DFT results

compound & system & theory & remark & activation barrier (from the adsorbed state) [eV] & transition-state energy (relative to the separated reactants) [eV] & reverse barrier (from the adsorbed products) [eV] & overall barrier (largest rise from any state to a later one, desorption included) [eV] \\
\hline
a-SiO$_2$ with 4.1 F/nm² & ligand transfer F* + NbCl5 → Cl* + NbFCl4, which hands Cl to a top Si atom (originally bonded to 3 O and 1 F), 1.45 nm^2 surface supercell & r2SCAN+rVV10 & this method missed its lab check on barriers; one patch of a glass that a learned potential made; the surface is metastable, as it has a lower form & 1.28 & 0.59 & 0.73 & 1.28 \\